First-principles data

DFT (r2SCAN) predicts that a (001)-oriented slab of AlCu2 (~8 Å slab cut parallel to {0001} of the hexagonal parent structure, with In occupying the outermost Al sites) has an electronic DOS in a window of about ±0.2 eV centered on the Fermi energy of 0.342 states/eV per atom.

HLE17 gives Au6Hf2Ru (space group #12) an electronic DOS in a window of about ±0.2 eV centered on the Fermi energy of 0.411 states/eV per atom.

hybrid DFT (HSE06) predicts that the (110) surface of Mn2FeGe (space group F-43m) (4.0 Å film) has an electronic DOS in a window of about ±0.2 eV centered on the Fermi energy of 0.366 states/eV per atom, a near-E_F spin polarization of -29.15 % and a maximum local spin moment of 4.264 μB.

HISS predicts that Bi4Pt3Te2 (space group #157) has an electronic DOS in a window of about ±0.2 eV centered on the Fermi energy of 0.304 states/eV per atom.

DFT (LDA) gives a (111) slab of Pd (space group #225) (8.9 Å thick film) an electronic DOS in a window of about ±0.2 eV centered on the Fermi energy of 2.434 states/eV per atom.

HSEsol gives CoWP2 (space group P63/mmc) (remark: doubtful) an electronic DOS in a window of about ±0.2 eV centered on the Fermi energy of 0.337 states/eV per atom.

TASK gives the (10-10) surface of Po (space group R-3m) (9.6 Å film) an electronic DOS in a window of about ±0.2 eV centered on the Fermi energy of 0.705 states/eV per atom.

DFT (PBEsol) predicts that Ti4PtZn (space group P4/mmm) has an electronic DOS in a window of about ±0.2 eV centered on the Fermi energy of 0.722 states/eV per atom, a G_Hill of 64.32 GPa, a VRH Young's modulus of 168.0 GPa, an elastic tensor component C11 of 207.5 GPa, an elastic tensor component C12 of 120.5 GPa and an elastic tensor component C13 of 122.0 GPa.

DFT (PBEsol) predicts that a (001) slab of MoRh2 (space group #62) (12.3 Å thick film) has an electronic DOS in a window of about ±0.2 eV centered on the Fermi energy of 0.753 states/eV per atom.

r2SCAN+SOC predicts that a (10-10) slab of Al6La2Zn3 (space group #189) (20.1 Å thick film) has an electronic DOS in a window of about ±0.2 eV centered on the Fermi energy of 0.417 states/eV per atom.

HSEsol predicts that PtS6SnTa (space group #8) has an electronic DOS in a window of about ±0.2 eV centered on the Fermi energy of 0.302 states/eV per atom.

DFT (r2SCAN) predicts that a (111) slab of NNi6Pd2 (space group #225) (12.7 Å thick film) has an electronic DOS in a window of about ±0.2 eV centered on the Fermi energy of 1.260 states/eV per atom.

hybrid DFT (HSE06) predicts that a (111) slab of BCa2Rh6 (space group #225) (14.0 Å thick film) has an electronic DOS in a window of about ±0.2 eV centered on the Fermi energy of 0.477 states/eV per atom.

DFT (PBEsol) predicts that a (100) slab of CuNiP2Sr (space group #119) (6.0 Å thick film) (remark: doubtful) has an electronic DOS in a window of about ±0.2 eV centered on the Fermi energy of 0.487 states/eV per atom.

DFT (r2SCAN) predicts that a (110) slab of Ni4Pd4Pt (space group #139) (11.3 Å thick film) has an electronic DOS in a window of about ±0.2 eV centered on the Fermi energy of 1.040 states/eV per atom, a near-E_F spin polarization of -74.00 % and a maximum local spin moment of 0.989 μB.

DFT (r2SCAN) gives the (11-20) surface of CaIn2 (space group P63/mmc) (9.7 Å film) an electronic DOS in a window of about ±0.2 eV centered on the Fermi energy of 0.628 states/eV per atom.

DFT (LDA) gives AlAsGaN (space group #17) an electronic DOS in a window of about ±0.2 eV centered on the Fermi energy of 0.172 states/eV per atom.

hybrid DFT (HSE06) gives a (001) slab of Mg2PtSr (space group #63) (4.1 Å thick film) an electronic DOS in a window of about ±0.2 eV centered on the Fermi energy of 0.411 states/eV per atom.

DFT (r2SCAN) gives a (110) slab of Cu2PdY3 (space group #123) (7.3 Å thick film) an electronic DOS in a window of about ±0.2 eV centered on the Fermi energy of 0.785 states/eV per atom.

DFT (r2SCAN) predicts that NiTi2 (space group #139) has an electronic DOS in a window of about ±0.2 eV centered on the Fermi energy of 0.703 states/eV per atom and a mean magnitude of the group velocity on the Fermi surface of 3.726 10⁵ m/s.

GAM predicts that CoPdZn2 (space group #123) has an electronic DOS in a window of about ±0.2 eV centered on the Fermi energy of 0.672 states/eV per atom and a mean magnitude of the group velocity on the Fermi surface of 2.786 10⁵ m/s.

hybrid DFT (HSE06) predicts that a (11-20) slab of BaGaZn (space group #194) (6.5 Å thick film) (remark: doubtful) has an electronic DOS in a window of about ±0.2 eV centered on the Fermi energy of 0.568 states/eV per atom.

DFT (LDA) predicts that CeIr2Sn2 (space group #129) has an electronic DOS in a window of about ±0.2 eV centered on the Fermi energy of 1.915 states/eV per atom, a near-E_F spin polarization of 63.32 % and a maximum local spin moment of 0.581 μB.

BLYP gives a (0001) slab of Ir2RuY4 (space group #166) (15.5 Å thick film) an electronic DOS in a window of about ±0.2 eV centered on the Fermi energy of 0.553 states/eV per atom.